Calculated properties

When the Ga_Si–P_Si center in α-quartz SiO2 (charge -1, spin 1/2, about C1 symmetry, nucleus: O with 1 Si at 1.61 Å and 1 P at 1.70 Å, 1.7 Å from the atom with the most spin) is calculated with HSE (remark: this charge is never the stable one), the ¹⁷O A_iso is -157 MHz, the ¹⁷O anisotropic HFCC A_aniso (A∥ = A_iso + 2A_aniso) is -27.6 MHz, the electric quadrupole interaction constant eQV_zz/h of O-17 is -5.88 MHz, the asymmetry parameter of the electric-field-gradient (EFG) tensor is 0.60, the integrated spin magnetization in the atom's Voronoi volume is 0.174 electrons and the site-projected net spin of s character (PAW sphere) is 0.018 electrons. We ran DD-PBE0 on HSE06 geometries on Mn on Hf's site in monoclinic HfO2 (P21/c) (charge -2, spin 5/2, about C1 symmetry, nucleus: O with 2 Hf at 1.96 to 2.05 Å and 1 Mn at 2.09 Å, 2.09 Å from the atom with the most spin) and found that its ¹⁷O A_iso is -8.04 MHz, its ¹⁷O anisotropic HFCC A_aniso (A∥ = A_iso + 2A_aniso) is -1.26 MHz, its electric quadrupole interaction constant eQV_zz/h of O-17 is 0.41 MHz and its integrated spin magnetization in the atom's Voronoi volume is 0.054 electrons.